[r2SCAN] Y6AsO12(21-31) slab (R-3, No. 148), outermost layer O, subsurface O and 2 O: surface energy per unit area = 0.8 J/m²
[r2SCAN] TeO2(001) slab (C2, No. 5), outermost layer a half-occupied layer of O, subsurface O and Te, from the bulk band edges: electron affinity = 2.3 eV
[r2SCAN] Ca5Sr4(101) slab (I4/mmm, No. 139), outermost layer a half-occupied layer of Sr2Ca, subsurface SrCa2: surface energy per unit area = 0.5 J/m²
[r2SCAN] Gd2Sn1.5Ru0.5O7 (Fd-3m), random alloy: mixing enthalpy ΔH_mix = 7.9 meV/atom, symmetric Margules parameter W = 0.231 eV per shared site, D_calc = 7.69 g/cm3, excess volume relative to Vegard's law = 0.1 %
[r2SCAN] Li2Rb2GeO4(101) slab (P-1, No. 2), outermost layer Li, subsurface 2 Rb, from the bulk band edges: ionization potential (IP) = 4.1 eV
[r²SCAN with HSE06 band edges] InMg2SbN4 (Pmn21, No. 31), zinc-for-indium substitution (Zn_In): unpaired-electron count n_unp at a net charge of +2 = 1, unpaired-electron count n_unp at a net charge of 0 = 1, unpaired-electron count n_unp at a net charge of -1 = 0.00
[HSE06] AuKSe (Cmcm, No. 63), arsenic-for-selenium substitution (As_Se): acceptor ionization energy (0/-) = 1.45 eV, E_c − ε(0/-) = 1.29 eV
[DD-RSH-CAM] AgLaOS (P4/nmm, No. 129), sulfur antisite on the oxygen site (S_O) (remark: further charges may be stable; The perfect crystal gains by a distortion that a defect or a carrier set off in another calculation, so it is probably unstable at 0 K, and these numbers are for the undistorted form): ε(2+/0) − E_v = 0.72 eV, E_c − ε(2+/0) = 2.09 eV
[r²SCAN with HSE06 band edges] Ge5Si11 (P1, No. 1), germanium vacancy (V_Ge), 1a site at x = 0.49, y = 0.43, z = 0.69, growth conditions giving the lowest defect formation energy: defect formation energy ΔH_D,q (q = +1, E_F = E_V) = 3.00 eV, defect formation energy ΔH_D,q (q = 0, E_F = E_V) = 3.17 eV, defect formation energy ΔH_D,q (q = -1, E_F = E_V) = 3.98 eV
[r²SCAN+rVV10] Sc2Rb3Cl9(01-12) slab (R-3c, No. 167), outermost layer a half-occupied layer of Cl, subsurface Rb: displacement of surface chlorine atoms away from the middle of the slab = -0.04 angstrom
[r2SCAN] Ba6Ge5N2 (Pmmn), (001) surface, ending in 2 Ba over BaGe2: work function Φ = 2.7 eV
[PBE0] ZrHfO4 (Pc, No. 7), fluorine-for-oxygen substitution neighboring a strontium-for-hafnium substitution (F_O–Sr_Hf), alloy in an ordered configuration (remark: the host may rearrange around F_O–Sr_Hf(+1)): ε(+/-) − E_v = 1.44 eV